Computed values

cubic Sr2Si (Fm-3m), +0.8% biaxial strain in the (001) plane / r²SCAN / computed Eg 0.52 eV
Li3AgI4 (I-42m) / LMBJ / computed Eg 4.61 eV
CsKAuCl (R3m) / HSE06 / computed Eg 3.26 eV
RbScCdF6 (P312) / r²SCAN / computed Eg 5.97 eV
InAl3P4 (P-43m) / BLYP / computed Eg 1.87 eV
CuSiAsS (R3m) / B3PW91 / computed Eg 1.43 eV
Li2Ta2SeS3 (P3m1), +1.5% strain applied along the [1-100] axis / HSE06 / computed Eg 1.09 eV
MnRuAl (P4/nmm), keeping the MnFeAl lattice / rMS-RPBEl / computed Eg 0.00 eV